First-principles data

[MACE-MPA-0 (machine-learned potential)] orthorhombic Ni2Fe3 (#71): lowest optical phonon at the zone centre (negative if imaginary) = 96.19 cm⁻¹
[PBEsol] cubic Cs2RbPF6 (#225): lowest optical phonon at the zone centre (negative if imaginary) = -156.1 cm⁻¹, mean electronic relative permittivity = 2.589, long-wavelength refractive index (mean over directions) = 1.609, birefringence (extraordinary less ordinary index) = 0.000
[BLYP] tetragonal TiCoPtGa (#119), at 8 GPa: lowest optical phonon at the zone centre (negative if imaginary) = 128.2 cm⁻¹
[PBEsol] orthorhombic HfMoGe (#62), +1.5% axial strain in the [010] direction: lowest optical phonon at the zone centre (negative if imaginary) = 84.15 cm⁻¹
[PBEsol] tetragonal InTiAl2Sb4 (#82): lowest optical phonon at the zone centre (negative if imaginary) = 41.04 cm⁻¹
[PBEsol] monoclinic ScNbO4 (#12), +1.6% biaxial strain parallel to (001): lowest optical phonon at the zone centre (negative if imaginary) = 38.18 cm⁻¹
[HSE06+D3(BJ)] rhombohedral VS2 (#160), -2.4% axial strain in the [1-100] direction: lowest optical phonon at the zone centre (negative if imaginary) = 240.5 cm⁻¹
[PET-OMAD-S (machine-learned potential)] hexagonal CaPtAl (#189): lowest optical phonon at the zone centre (negative if imaginary) = 71.65 cm⁻¹